| Compound | Space group | System | Method | Remark | Vacuum work function [eV] |
|---|---|---|---|---|---|
| IrMoTaTi | F-43m, No. 216 | (110) slab, 6.6 Å thick film | HSE06 | - | 4.7 |
| CoNbP | Pnma, No. 62 | (010) slab, 3.6 Å thick film | vdW-DF-cx | - | 4.2 |
| LaCaSe2 | I41/amd, No. 141 | (001) slab, 11.9 Å thick film | HISS | doubtful | 2.1 |
| Pd8CuIn2 | - | (100) film, about 13 Å thick (on the ordered crystal's own axes) | SG4 | - | 4.3 |
| NbV4Mn5 | P4/mmm | (101) surface, 8.5 Å film | HSE06 | - | 3.9 |
| Ni2ZrLaGe2 | P-3m1, No. 164 | (11-20) slab, 8.3 Å thick film | PBEsol | - | 4.0 |
| Zn5RhY6 | Cmmm, No. 65 | (010) slab, 22.2 Å thick film | optPBE-vdW | - | 3.7 |
| Ag8AuPt2 | C2/m, No. 12 | (100) slab, 7.0 Å thick film | r2SCAN | - | 5.0 |
| Co4Rh2Ir | C2/m, No. 12 | (100) slab, 12.7 Å thick film | r2SCAN | - | 4.6 |
| Ru4VGe3 | I4/mmm, No. 139 | (100) slab, 8.4 Å thick film | r2SCAN | - | 4.7 |
| RhIr5 | Amm2, No. 38 | (110) slab, 5.8 Å thick film | PBEsol | - | 5.1 |
| ZrTe2 | C2/m, No. 12 | (010) slab, 11.6 Å thick film | r2SCAN | - | 4.9 |
| Al4Ni2Co | R-3m, No. 166 | (0001) slab, 12.9 Å thick film | r2SCAN | - | 4.4 |
| ZrYGe | P4/nmm, No. 129 | (100) slab, 4.1 Å thick film | HSE06 | - | 3.1 |
| SnMg2SrSi | I4mm, No. 107 | (100) slab, 6.9 Å thick film | r2SCAN | - | 3.7 |
| Bi2In3Ba2 | C2/m, No. 12 | (100) slab, 17.3 Å thick film | optB88-vdW | - | 3.6 |